cubic SrTiO3 (space group #221) (-4.5% [111] uniaxial strain, lateral dimensions fixed) was studied in MACE-MPA-0 (machine-learned potential), where its energy relative to the unstrained cell equals 26.25 meV/atom and its uniaxial stress, positive in tension equals -15.67 GPa.
Within PBE+D3(BJ), 3R-GaSe (ε_biax = +1.5% in the (0001) plane) is found to have an energy relative to the unstrained cell of 3.358 meV/atom and a mean in-plane stress, positive in tension of 1.555 GPa.